wurtzite ZnO (space group P63mc), Mn on Zn's site, charge +1, 4 unpaired electrons
functional: DFT-PBEsol
remark: from a small supercell, whose images affect the defect strongly; sensitive to a small gap between the defect's levels
radial force constant k_r between Mn and each of its 2 nearest O neighbours: 6.9 eV/Å²
Mn–O bond-stretching force constant k (3rd closest O atom): 6.3 eV/Å²
Mn–O stretching force constant for the 4th nearest O atom: 4.8 eV/Å²